a single carbon atom on an unsupported h-BN monolayer missing one nitrogen atom (the relaxed defect's two sides differ, and one is called the upper, where it lands from above) was studied in rev-vdW-DF2 on r2SCAN+rVV10 geometries, where its net spin magnetisation equals 1 Bohr magnetons.

A vacancy–Ge defect pair (V$_{N}$–Ge$_{Si}$) in beta-Si$_{3}$N$_{4}$ in P6$_{3}$/m, #176 (3-fold Si-coordinated N site, mean distance 1.74 Å, total magnetic moment 0 μB for q = -1 and 1 μB for q = -2, metastable configuration for q = -1) was studied in HISS (remark: such values missed their lab check), where its emission linewidth at 0 K for hole capture by the -2 charge state equals 0.60 eV.

Al,Ge-codoped polar orthorhombic (Pca2_1) Hf$_{0.5}$Zr$_{0.5}$O$_{2}$ with Al on 12.5% and Ge on 6.25% of the cation sites and compensating vacancies on 3.12% of the O sites (zero stress, single Hf$_{13}$Zr$_{13}$Al$_{4}$Ge$_{2}$O$_{62}$ SQS, single domain, axis 1 ∥ long axis, axis 3 ∥ P (fluorite reference)) was studied in GGA-PBEsol (remark: not checked against measurements; the polar phase is strongly distorted), where its elastic stiffness coefficient c44 (Voigt notation) equals 69 GPa, its elastic stiffness coefficient c55 (Voigt notation) equals 38 GPa and its elastic stiffness coefficient c66 (Voigt notation) equals 82 GPa.

SiBrCl$_{2}$* → SiBrCl* + Cl* on the Si-terminated Mo$_{3}$Si(110) surface was studied in harmonic transition-state theory on RPBE//rev-vdW-DF2, where its log10 k$_{f}$(200 °C) in s⁻¹ equals 8.3, its log10 k$_{f}$(300 °C) in s⁻¹ equals 9.1, its log10 k$_{f}$(400 °C) in s⁻¹ equals 9.7 and its log10 of the reverse reaction rate per site in s⁻¹ at unit coverages and 300 °C equals 10.4.

an isolated Kr⁰–Tl⁰ atom pair (screened-to-unscreened ratio of the internuclear potential, for the lowest state found) was studied in scalar-relativistic r2SCAN (remark: not checked against measurements), where its ratio of the interatomic potential to the unscreened nuclear Coulomb repulsion at 0.8 Å equals 0.0127, its ratio of the interatomic potential to the unscreened nuclear Coulomb repulsion at 0.9 Å equals 0.00887 and its ratio of the interatomic potential to the unscreened nuclear Coulomb repulsion at 1 Å equals 0.00623.

Within transition-state theory on RPBE//r2SCAN+rVV10, the etch step (*O)3SiF + HF(g) + H2O(g) → (*O)2SiF2 + *OH + H2O(g) (HF breaking the Si-O back bond, with H2O as the proton's relay) on fluorine-covered α-cristobalite SiO$_{2}$(101) at 4.9 F atoms/nm² (1.63 nm² surface cell) (remark: r2SCAN+rVV10 missed its lab check on barriers; a lower path may exist) is found to have a base-10 logarithm of the first-order rate constant in s⁻¹ for reaction of the adsorbed reactant at 25 °C of -9.0.

the gas-phase reaction WCp2H2 + H2O → WCpH2(OH) + CpH was studied in PBE0-D3(BJ) (remark: not checked against measurements), where its enthalpy of reaction at 298 K equals 152.8 kJ/mol and its reaction entropy at 298 K and 1 bar equals 56 J/(mol K).

Within ωB97M-V/SMD//B3LYP-D4 with no outer waters, the reaction [Cr(NH$_{3}$)$_{2}$(H$_{2}$O)$_{4}$]³⁺ + NH$_{3}$ ⇌ [Cr(NH$_{3}$)$_{3}$(H$_{2}$O)$_{3}$]³⁺ + H$_{2}$O in aqueous solution (remark: this method missed its lab check; the method's mean absolute error on like measurements is 8.1 log units) is found to have a binding constant expressed as log10 K at 25 °C of 6.8 and a standard free energy of reaction (ΔG°_r, 25 °C) of -38.9 kJ/mol.

Cl_O in free-standing monolayer SnO was studied in rev-vdW-DF2 (remark: the same atoms are lower as another defect; such values missed their lab check), where its transition level ε(+/0) measured from the VBM equals 1.71 eV, its donor ionization energy (+/0) equals 1.34 eV, its CTL (+1/0) w.r.t. vacuum equals -3.88 eV, its acceptor ionization energy (0/−) equals 2.30 eV, its transition level ε(0/−) measured down from the CBM equals 0.74 eV and its CTL (0/-1) w.r.t. vacuum equals -3.28 eV.

A Li dopant on a Ga site (Li$_{Ga}$) in β-Ga$_{2}$O$_{3}$ (charge-state-specific ground-state geometry) was studied in HSEsol (remark: not checked against measurements), where its acceptor ionization energy (0/−) equals 1.29 eV, its rate of change with pressure of E$_{T}$ − E$_{V}$ for the (0/-1) level equals -8 meV/GPa and its d[E$_{C}$ − ε(0/-1)]/dP equals 52 meV/GPa.

Within DD-PBE0, V_O in low-density a-InGaZnO$_{4}$ (4.75 g/cm³) (structure 8, 168 atoms per cell, E$_{F}$ = E$_{C}$, μ = ½E(O$_{2}$)) (remark: a learned potential made the glass; not checked against measurements; corrected for the glass's own relaxation; a lower path may be missing) is found to have a sum of the lowest formation energy and the long-range migration barrier, charge +2 of 5.63 eV.

Within HSE, a Cr dopant on a Zr site (Cr$_{Zr}$) in monoclinic ZrO$_{2}$ in P2$_{1}$/c, #14 (charge-state-specific ground-state geometry) (remark: not checked against measurements) is found to have a transition level ε(−/2−) measured from the VBM of 4.45 eV, a rate of change with pressure of E$_{T}$ − E$_{V}$ for the (-1/-2) level of 39 meV/GPa and a d[E$_{C}$ − ε(-1/-2)]/dP of -43 meV/GPa.

An H atom (neighbours Zn at 1.75 Å (which has 4 O), In at 1.89 Å (5 O); nearest O at 2.52 and 2.62 Å) at an O vacancy holding two H (charge 0; as two H on metals; the missing O was bonded to 2 In and 1 Ga; nearest metals Ga at 1.8 Å, In at 2.1 Å, Zn at 3.0 Å, In at 3.2 Å and Zn at 3.4 Å) in amorphous multicomponent oxide with In, Ga and Zn cations in a mole ratio of 5:1:6 was studied in r²SCAN (remark: such values missed their lab check, which had only other elements; a learned potential made the glass; includes a lasting rearrangement of the glass), where its ²H C_Q equals 0.041 MHz and its quadrupole asymmetry parameter η equals 0.78.

a shorted capacitor of polar (Pca21) HfO2 (001) between NiO2-ended LaNiO3(001) electrodes (8 cation planes thick, cubic perovskite LaNiO3 strained to fit the film, abrupt single-domain model, polarization counted from cubic fluorite, planes counted from the interface that the polarization points away from) was studied in r2SCAN+rVV10 (remark: not checked against measurements; the electrode is strained by up to 6.6%; an electrode reconstructed), where its out-of-plane polar off-centering of cations relative to anions in cation plane 2 equals 0.24 Å, its out-of-plane polar off-centering of cations relative to anions in cation plane 3 equals 0.28 Å, its out-of-plane polar off-centering of cations relative to anions in cation plane 4 equals 0.28 Å, its out-of-plane polar off-centering of cations relative to anions in cation plane 5 equals 0.28 Å, its out-of-plane polar off-centering of cations relative to anions in cation plane 6 equals 0.29 Å and its out-of-plane polar off-centering of cations relative to anions in cation plane 7 equals 0.31 Å.

the gas-phase dissociation SH(OEt) → S(OEt) + H was studied in PBE0-D3(BJ)//ωB97X-D3(BJ) (remark: not checked against measurements), where its bond dissociation energy at 0 K equals 3.14 eV.

the gas-phase reaction Al(CH3CH(CH2)CH3)2(dmap) → Al(CH3CH(CH2)CH3)(dmap) + CH3CH(CH2)CH3 (dmap: 1-dimethylamino-2-propoxide) was studied in a collision-limit estimate on PBE0-D3(BJ) with Lindemann falloff (remark: not checked against measurements), where its log k upper limit (base 10, k in s⁻¹) at 300 °C and 100 Pa N$_{2}$ equals -8.9.